Computed values

formula	symmetry	case	theory	remark	result
Al3Zr	I4/mmm	jump of one host Al atom into a neighboring Al vacancy, 2.83 Å jump with fractional vector -0.5, -0.5, 0, from the 4d Al site to an equivalent one, D023 structure	PBEsol	not checked against measurements	forward hop barrier 0.59 eV
amorphous Si3N4 with 4.3×10¹⁴ cm⁻² NH2 and 4.3×10¹⁴ cm⁻² NH	-	reaction [C2H3O2]* + HfCl4 → Cl* + [C2H3O2]HfCl3 at a full inhibitor layer of acetic acid (bound by AcOH + NH2* → C2H3O2* + NH3; 4.3 per nm²), 1.16 nm² cell, gas at 10 Pa	transition-state theory on rev-vdW-DF2//r2SCAN+rVV10	not checked against measurements; its edge-sharing tetrahedra may be unusually reactive; one patch of a glass that a learned potential made; the slab has a lower form; with estimated vibrations	log10 of the forward rate constant from the adsorbed state (s⁻¹) at 250 °C -13.2
GaN (wurtzite), Y content 16.7% of cation sites	-	(0001) film at +3% biaxial strain, one quasi-random Ga40Y8N48 cell	r2SCAN+rVV10	-	effective coordination number of gallium 4.0; mean bond length around Ga 1.984 Å; effective coordination number of yttrium 4.1; mean bond length around Y 2.250 Å; effective coordination number of nitrogen 3.7; mean bond length around N 2.005 Å
amorphous TiO2 with 4.1 OH/nm²	-	reaction O-H* + RuCpEt(CO)2 → O-RuEt(CO)2* + CpH (RuCpEt(CO)2 = dicarbonyl(cyclopentadienyl)(ethyl)ruthenium), 1.46 nm² cell, gas at 10 Pa	transition-state theory on optB88-vdW//r2SCAN+rVV10	r2SCAN+rVV10 missed its lab check on sticking probabilities; a higher saddle may lie on the way; one patch of a glass that a learned potential made; with estimated vibrations	log10 of the forward rate constant from the adsorbed state (s⁻¹) at 250 °C 1.6
quartz (silica)	P3221, no. 154	vacancy–H complex (Vac_Si–H_i), charge 0, spin 1/2, about C1 symmetry, nucleus: Si with 4 O at 1.61 to 1.62 Å, 3.11 Å from the atom with the most spin	PBEsol on HSE06 geometries	the isotropic part lacks core polarization	²⁹Si a_iso 0.26 MHz; ²⁹Si anisotropic hyperfine parameter b (with A∥ = a + 2b) -0.41 MHz
self-trapped holes (a peroxide at charge +2) in amorphous In-Ga-Zn oxide (In:Ga:Zn = 1:3:2)	-	on atoms within a few Å of an O site at the top of the valence band, originally bonded to Zn at 1.89 Å, Zn at 1.98 Å, In at 2.04 Å	HISS	a learned potential made the glass; not checked against measurements, and a related check on crystals missed; a single hole may be bound too weakly; one site in one model	effective two-electron correlation energy (U_eff) 0.17 eV
Ru	P63/mmc	free-standing 1.71 nm thick (0001) film, 8 atomic layers, with 7.9 H atoms/nm² adsorbed in an ordered layer on the top face, 300 K, current along [11-20]	PBEsol on rescaled r2SCAN geometries	not checked against measurements	ballistic Landauer conductance per unit width at μ − EF = -0.2 eV 30.0 G₀/nm; ballistic Landauer conductance per unit width at μ − EF = -0.1 eV 30.3 G₀/nm; ballistic Landauer conductance per unit width at μ − EF = +0.1 eV 30.9 G₀/nm; ballistic Landauer conductance per unit width at μ − EF = +0.2 eV 33.2 G₀/nm
interstitial H near the interface of SiO2 on Si(001) under 1.5% biaxial tension	-	5.5 Å into the amorphous SiO2 from interface 1, bonded to 1 O at charge +1, bonded to 1 Si at charge -1	HISS	one site in one model; the same calculation in HSE06 missed its lab check	trap energy ET − EV for the +1/-1 transition, referenced to the Si valence band 0.96 eV
a-InGaZnO4	-	O atom (bonded to 1 In, 1 Ga and 1 Zn; 3.51 Å from the defect) at interstitial H (charge -1; as a hydroxyl; nearest metals Zn at 2.4 Å, Ga at 2.5 Å, Ga at 2.5 Å, In at 2.7 Å and Zn at 3.2 Å)	HSE06 on r2SCAN geometries	such values missed their lab check; a learned potential made the glass; metals trap two of the electrons, and in HSE06 such forms are almost never as stable as charge +1; includes a lasting rearrangement of the glass	¹⁷O quadrupolar coupling constant C_Q 4.59 MHz
amorphous Al2O3 with 7.2 OH/nm²	-	MoF6 adsorbed on a full inhibitor layer of (dimethylamino)trimethylsilane (bound by SiMe3(NMe2) + H* → SiC3H9* + C2H7N; 2.7 per nm²), 1.11 nm² cell	r2SCAN+rVV10	one patch of a glass that a learned potential made; the slab has a lower form	nearest-neighbor distance from the molecule's F to surface H 1.86 Å; vertical position of the precursor's Mo atom relative to the topmost non-hydrogen atom of the unperturbed layer, positive above -1.1 Å; net QTAIM (Bader) charge of the adsorbed species -0.15 e
Ti-substituted Pca2₁ ZrO2, 6.25% of cation sites	-	(001) film at 0% biaxial strain, one quasi-random Zr30Ti2O64 cell, single domain, axis 1 the long one and 3 along the polarization as counted from fluorite	r2SCAN	not checked against measurements	elastic constant C11 281 GPa; elastic constant C22 365 GPa; elastic constant C33 366 GPa; elastic constant C23 110 GPa; elastic constant C13 69 GPa; elastic constant C12 96 GPa
amorphous ternary oxide containing gallium and zinc in a mole ratio of 5 to 1	-	O atom (bonded to 3 Ga and 1 Zn; 2.61 Å from the defect) at an O vacancy (charge +2; the missing O was bonded to 2 Ga and 2 Zn; nearest metals Ga at 2.2 Å, Ga at 2.4 Å, Zn at 2.5 Å, Zn at 2.7 Å and Ga at 3.0 Å)	HSE06 on r2SCAN geometries	such values missed their lab check; a learned potential made the glass; includes a lasting rearrangement of the glass; the sign means little, as η is near 1	¹⁷O quadrupolar coupling constant C_Q 4.60 MHz